Computed values

α-quartz SiO2 in P3221, C on Si's site next to Zr on Si's site, in its lowest form at each charge; DFT-HSE06 (remark: it may have changed its form; not checked against measurements); change in formation energy at +2% biaxial strain in the (001) plane (charge 0): 29 meV
HfZrO4 in Pc, Mg on Hf's site next to W on Hf's site, an ordered alloy, in its lowest form at each charge; DFT-HSE06 (remark: it may have changed its form; not checked against measurements); change in formation energy at +2% biaxial strain in the (001) plane (charge 0): -116 meV